Calculated properties

monoclinic zirconium dioxide, La_Zr-C_O associate, charge 0, spin 1/2, on the O site with 4 Zr at a mean 2.21 Å, about C1 symmetry, nucleus: O with 1 C at 1.39 Å and 3 Zr at 2.23 to 2.45 Å, 1.39 Å from the atom with the most spin | HSE06 hybrid DFT | ¹⁷O Fermi contact term: -23.2 MHz | anisotropic part b of the ¹⁷O hyperfine interaction (A∥ = a_iso + 2b): -33.7 MHz | quadrupolar coupling constant χ of oxygen-17: -6.76 MHz | η: 0.08 | atomic spin population (Voronoi partitioning): 0.190 electrons | s contribution to the site's PAW-sphere spin magnetisation: 0.004 electrons
HfO2 [Pca21], Si on Hf's site next to Zr on Hf's site, charge +1, spin 1/2, about C1 symmetry, nucleus: O with 1 Si at 1.78 Å, 1 Hf at 2.48 Å and 1 Zr at 2.71 Å, with the most spin | PBEsol on HSE06 geometries (remark: the electron may be partly the host's own) | ¹⁷O Fermi contact term: -30.1 MHz | anisotropic part b of the ¹⁷O hyperfine interaction (A∥ = a_iso + 2b): -89.8 MHz | quadrupolar coupling constant χ of oxygen-17: -7.89 MHz | atomic spin population (Voronoi partitioning): 0.584 electrons
ordered Hf₀.₅Zr₀.₅O₂ [No. 7], Ta_Hf-Sc_Hf associate, polar orthorhombic phase, Hf and Zr in alternate (001) planes, charge -1, spin 1/2, about C1 symmetry, nucleus: O with 2 Zr at 2.13 to 2.20 Å, 1 Sc at 2.15 Å and 1 Ta at 2.20 Å, 2.2 Å from the atom with the most spin | r2SCAN on HSE06 geometries (remark: in a test radical the isotropic part was over 25% off the all-electron value) | ¹⁷O Fermi contact term: -2.82 MHz | anisotropic part b of the ¹⁷O hyperfine interaction (A∥ = a_iso + 2b): -3.37 MHz
β-Ga2O3 [C2/m], Hf on Ga's site next to Li on Ga's site, charge +1, spin 1, on the Ga site with 4 O at a mean 1.84 Å and the Ga site with 6 O at a mean 2.00 Å, about C1 symmetry, nucleus: O with 2 Ga at 1.89 to 2.01 Å and 1 Li at 1.93 Å, 2.99 Å from the atom with the most spin | r2SCAN on HSE06 geometries (remark: in a test radical the isotropic part was over 25% off the all-electron value) | ¹⁷O Fermi contact term: -51.3 MHz | anisotropic part b of the ¹⁷O hyperfine interaction (A∥ = a_iso + 2b): -58.5 MHz
theta-Al2O3 [C2/m], F on O's site next to interstitial H, charge +1, spin 1/2, on the O site with 3 Al at a mean 1.83 Å, about C1 symmetry, nucleus: O with 1 H at 1.44 Å and 3 Al at 1.79 to 1.94 Å, 1.44 Å from the atom with the most spin | r2SCAN on HSE06 geometries (remark: this charge is never the stable one; in a test radical the isotropic part was over 25% off the all-electron value) | ¹⁷O Fermi contact term: -171 MHz | anisotropic part b of the ¹⁷O hyperfine interaction (A∥ = a_iso + 2b): -37.0 MHz
B1 magnesium oxide, V_Mg-Sc_Mg associate, charge +2, spin 3/2, about C2v symmetry, nucleus: O with 6 Mg at 2.09 to 2.13 Å, 5.12 Å from the atom with the most spin, mean of 2 alike | r2SCAN on HSE06 geometries (remark: in a test radical the isotropic part was over 25% off the all-electron value) | ¹⁷O Fermi contact term: -1.59 MHz | anisotropic part b of the ¹⁷O hyperfine interaction (A∥ = a_iso + 2b): -2.30 MHz
alpha-quartz SiO2 [P3221], As on Si's site next to Sn on Si's site, charge 0, spin 1/2, about C1 symmetry, nucleus: O with 1 Si at 1.63 Å and 1 As at 1.75 Å, 1.75 Å from the atom with the most spin | DD-PBE0 on HSE06 geometries (remark: this charge is never the stable one) | ¹⁷O Fermi contact term: -37.1 MHz | anisotropic part b of the ¹⁷O hyperfine interaction (A∥ = a_iso + 2b): -9.48 MHz | quadrupolar coupling constant χ of oxygen-17: -7.65 MHz | atomic spin population (Voronoi partitioning): 0.050 electrons
anatase TiO2 [I41/amd], Al on Ti's site next to Y on Ti's site, charge -1, spin 1/2, about Cs symmetry, nucleus: O with 1 Al at 2.03 Å, 1 Ti at 2.16 Å and 1 Y at 2.34 Å, with the most spin | HSE06 hybrid DFT (remark: this charge is never the stable one) | ¹⁷O Fermi contact term: -49.8 MHz | anisotropic part b of the ¹⁷O hyperfine interaction (A∥ = a_iso + 2b): -131 MHz | quadrupolar coupling constant χ of oxygen-17: -14.9 MHz | η: 0.33 | atomic spin population (Voronoi partitioning): 0.900 electrons | s contribution to the site's PAW-sphere spin magnetisation: 0.013 electrons